neutral Ge–Si bond hydrolysis in GeH(OH)2–SiH3 (SiGe cluster model) in water, direct mechanism in pure water, no adduct, 3 extra explicit H2O by LC-ωPBE-D3(BJ)/SMD//B3LYP-D4 (remark: this method missed its lab check) → Gibbs energy of the reactant complex relative to the separated reactants (25 °C) 13.0 kJ/mol, Gibbs energy of the first transition state relative to the separated reactants (Ge-O forms, Ge-Si breaks and H transfer, 25 °C) 176.5 kJ/mol, Gibbs energy of the intermediate relative to the separated reactants (with the bond broken and a new group on the center, 25 °C) 167.2 kJ/mol, Gibbs energy of the product complex relative to the separated reactants (25 °C) -7.7 kJ/mol